Computed values

Compound & Symmetry & Method & Result \\
\hline
LaTeF & P63/mmc & r2SCAN+rVV10 & volume 24.0 Å³/atom \\
MgPtTe (magnesium platinum telluride) & F-43m, no. 216 & r2SCAN+rVV10 & density 9.08 g/cm³; energy above competing phases 77 meV/atom; cohesive energy 4.19 eV/atom; states at Fermi level 0.13 per eV per atom \\